DFT results

Crystal & System & Functional & Remark & Result \\
\hline
low-density a-InGaZnO$_{4}$ model with ρ = 5.53 g·cm⁻³ & O atom (bonded to 1 In, 1 Ga and 1 Zn at 1.81 to 2.12 Å), defect-free, melt-quenched sample 6 & LAK on r2SCAN geometries & such values missed their lab check; a learned potential made the glass & NQCC C_Q for ¹⁷O 3.87 MHz \\
reaction Al(CH2CHCH2)(N(CH3)2)2* → Al(N(CH3)2)2* + CH2CHCH2* on Al/Co-terminated CoAl(110) & - & harmonic transition-state theory on rev-vdW-DF2 & this method missed its lab check on barriers & log10 of the site-normalized backward rate constant in s⁻¹ at unit coverages, 300 °C 6.3; reactive sticking coefficient at 300 °C (log10) 0.0 \\